First-principles data

PBE gives TiWAl6(010) (C2/m, No. 12) (9.5 Å film) a WF of 4.33 eV. PBEsol gives Ti5VC6(010) (C2/m, No. 12) (9.0 Å film) a WF of 3.73 eV. PBEsol gives NiAg(11-20) (P-6m2, No. 187) (5.4 Å film) a WF of 4.44 eV. PBEsol gives HfTiN(010) (Cmmm, No. 65) (3.7 Å film) a WF of 3.79 eV. PBEsol predicts that rock-salt NiO(001) (8.2 Å film) (remark: doubtful) has a WF of 4.65 eV. In experiments on NiO (NaCl type, Fm-3m), the work function is 5.55 eV. LDA gives Ti2Mo2CN(100) (I-4m2, No. 119) (6.3 Å film) a WF of 3.88 eV. PBE predicts that the (110) surface of TiVFe2 (P4/mmm) (8.1 Å film) (remark: doubtful) has a WF of 4.37 eV. LDA gives AlCu(11-20) (R-3m, No. 166) (5.6 Å film) a WF of 4.24 eV. PBEsol gives Zr2TiC3(001) (Immm, No. 71) (4.9 Å film) a WF of 3.39 eV. PBEsol gives RuRh(11-20) (R-3m, No. 166) (5.3 Å film) a WF of 4.79 eV. r2SCAN predicts that a slab cut parallel to the (010) plane of Ni4GeSi (about 10 Å thick (on the ordered crystal's own axes), with Ti for the outermost Ge) has a WF of 3.35 eV. PBE gives the (001) surface of Mo2Fe (Fmmm) (19.3 Å film) a WF of 4.93 eV. PBEsol gives ZrHfN2(110) (P4/mmm, No. 123) (6.8 Å film) a WF of 2.30 eV. PBE+D3 predicts that rock-salt InN(110) (8.2 Å film) has a WF of 4.24 eV. r²SCAN+rVV10 predicts that Ni2GeSi(010) (Pmc21, No. 26) (5.6 Å film) has a WF of 4.45 eV. vdW-DF-C09 predicts that a slab cut parallel to the (110) plane of CoSi2 (about 9 Å thick, with V for the outermost Si) has a WF of 4.29 eV.